Simulation summary

| Compound | Space group | Method | ΔEf [eV atom⁻¹] |
|---|---|---|---|
| monoclinic BaIr₃O₆ | C2/m, monoclinic | DFT (r2SCAN) | -1.2 |
| hexagonal Au₃C₂Ti₃ | P6₃/mmc, hexagonal | DFT (r2SCAN) | -0.7 |